Simulation summary

According to r2SCAN, HgZnSSe (space group #156) (0.5 GPa) has a calculated lowest direct band-gap energy E_dir of 0.658 eV.
At the HSE06 level, BaZnOS (space group Cmcm) (-2% uniaxial strain along [100]) shows a calculated lowest direct band-gap energy E_dir of 3.779 eV.
At the HSE06@PBE level, Mg4S2SeTe (space group #156) (ε_biax = -4.5% in the (0001) plane) shows a calculated lowest direct band-gap energy E_dir of 1.649 eV.
At the HSE06 level, AgBiNF (space group P3m1) shows a calculated lowest direct band-gap energy E_dir of 2.080 eV.
At the PBEsol+D3(BJ) level, TeBr2 (space group #136) shows a calculated lowest direct band-gap energy E_dir of 0.668 eV.
According to HSE06@PBE, InAlO3 (space group P63/mmc) (at 9 GPa) has a calculated lowest direct band-gap energy E_dir of 4.455 eV.
In the lab, In2O3 (Ia-3) shows an optical gap of 3.75 eV (direct, undoped). At the HSE06@PBE level, In2O3 (space group #60) shows a calculated lowest direct band-gap energy E_dir of 2.160 eV.
According to GW (G₀W₀@PBEsol), Zr3HfO8 (space group #115) has a calculated lowest direct band-gap energy E_dir of 5.781 eV.
In the lab, unstrained CuLaOSe (ZrCuSiAs type, P4/nmm) shows a band gap of 2.8 eV. According to PBEsol, CuLaOSe (space group #129) (lattice parameters set to LaCuOTe values) has a calculated lowest direct band-gap energy E_dir of 1.063 eV.
At the PBE+D4 level, ZnCd2MgO4 (space group #6) (ε_biax = +2.4% in the (001) plane) shows a calculated lowest direct band-gap energy E_dir of 0.596 eV.
At the GW (G₀W₀@PBE) level, GaNaTe2 (space group #140) (remark: doubtful) shows a calculated lowest direct band-gap energy E_dir of 1.047 eV.
At the PBEsol level, half-Heusler ScNiSb (space group #216) shows a calculated lowest direct band-gap energy E_dir of 1.278 eV.